First-principles data

r2SCAN meta-GGA gives a (010) slab of orthorhombic C2A (Ca2Al2O5) (#55) a surface energy of 0.91 J/m².
r2SCAN meta-GGA predicts that the triclinic LiAc2AgO4 (11-1) surface (#2) has a surface energy of 0.78 J/m².
r²SCAN+U gives the rhombohedral Ca2Fe6O11 (10-11) surface (#155) (remark: may be polar) a surface energy of 1.20 J/m².
r2SCAN meta-GGA predicts that the tetragonal Ba2RhPdB2N2 (001) surface (#115) has a surface energy of 0.37 J/m².
r²SCAN+rVV10 predicts that the hexagonal WTeSe (10-13) surface (#186) (remark: may be polar) has a surface energy of 0.91 J/m².
r²SCAN+rVV10 gives the (101) surface of SnSb3S3Br5 (P1) a surface energy of 0.20 J/m².
r2SCAN meta-GGA predicts that the hexagonal NdCo3Si2 (20-21) surface (#191) (spin-unpolarized) has a surface energy of 1.95 J/m².
r2SCAN meta-GGA predicts that the (01-1) surface of Bi8In3IrTa3AsO28 (P1) (remark: may be polar) has a surface energy of 0.83 J/m².
r²SCAN+U+rVV10 gives the monoclinic Cu2NiO4 (010) surface (#15) (remark: may be polar) a surface energy of 2.37 J/m².
r2SCAN meta-GGA predicts that the orthorhombic lanthanum yttriate (110) surface (#62) has a surface energy of 1.32 J/m².
r2SCAN meta-GGA gives the orthorhombic HgZn2Si3As6 (210) surface (#33) (remark: may be polar) a surface energy of 0.60 J/m².
DFT (PBEsol) gives the tetragonal CsSrRu4As4 (001) surface (#123) a surface energy of 0.31 J/m².
r2SCAN meta-GGA gives the B20 ruthenium monosilicide (221) surface (remark: may be polar) a surface energy of 2.49 J/m².
r2SCAN meta-GGA predicts that the (10-14) surface of Ca3(BO3)2 (R-3c) has a surface energy of 0.83 J/m².
r2SCAN meta-GGA gives the (110) surface of Heusler Rh2MnSn (Fm-3m) a surface energy of 1.56 J/m².
r2SCAN meta-GGA predicts that the monoclinic ZnGaAl2SiN5 (20-3) surface (#4) has a surface energy of 2.14 J/m².